{"compound": "Ti3AlC2 on AlSb(001)", "method": "r2SCAN", "interfacial energy γ [J/m²]": 0.97}